DFT results

## C dangling bond (backed by three Si) with N in place of the C near the interface of Al2O3 on 4H-SiC(0001), interface 2 (Al2O3 on the carbon face, (000-1), of 4H-SiC), 1.1 Å into the 4H-SiC
hybrid DFT (HSE06) results
remark: one site in one model; not checked against measurements
passivation reaction energy (negative if exothermic) exchanging atoms with N2 molecules and graphite (Fermi level at mid-gap of 4H-SiC): -3.01 eV